Calculated properties

crystal & symmetry & system & method & remark & result \\
\hline
monoclinic HfO2 & P21/c & Lu on Hf's site next to Zr on Hf's site, charge +1, spin 1, about C1 symmetry, nucleus: Lu with 7 O at 2.13 to 2.43 Å, part of the defect, 2.25 Å from the atom with the most spin & hybrid DFT (HSE06) & the isotropic part lacks core polarization & isotropic ¹⁷⁵Lu hyperfine coupling a -18.4 MHz; axial ¹⁷⁵Lu hyperfine coupling b (A∥ = a + 2b) 4.66 MHz \\
In-Ga-Zn oxide (amorphous, 2:1:3 metal atomic ratio) & - & O atom (bonded to 2 In, 1 Ga and 1 Zn; 2.83 Å from the defect) at an O vacancy holding one H (charge +1; as H on metal; the missing O was bonded to 3 In; nearest metals In at 2.1 Å, In at 2.2 Å, In at 2.6 Å, Ga at 2.7 Å and Ga at 3.2 Å) & LAK on r2SCAN geometries & such values missed their lab check; a learned potential made the glass; the sign means little, as η is near 1 & quadrupole coupling C_Q of ¹⁷O 1.47 MHz \\
low-cristobalite SiO$_2$(101) carrying 4.9 single (Q³) SiOH groups per 100 Å² & - & reaction O-SiH(NMe2)(OH)* + H2O → O-SiH(OH)2* + HNMe2 (co-reactant's ligand exchange; following O-H* + SiH(NMe2)3 → O-SiH(NMe2)2* + HNMe2 and then O-SiH(NMe2)2* + H2O → O-SiH(NMe2)(OH)* + HNMe2; the grafted Si is bonded to one O of the surface), periodic cell with a 1.63 nm² cross section & transition-state theory on HSE06-D3(BJ)//r2SCAN+rVV10 with a ωB97M-V cluster correction & r2SCAN+rVV10 missed its lab check on barriers; a higher saddle may lie on the way & log10 of the rate constant of crossing the barrier in s⁻¹ (from the adsorbed state, 300 °C) 4.4; log10 of the rate constant of crossing the barrier in s⁻¹ (from the adsorbed state, 400 °C) 5.6 \\
a single Mn adatom on bare TaC(100) & - & - & rev-vdW-DF2 & the same calculation in r2SCAN+rVV10 missed its lab check on metal adatoms & adsorption energy from the free atom (negative if bound) -2.217 eV \\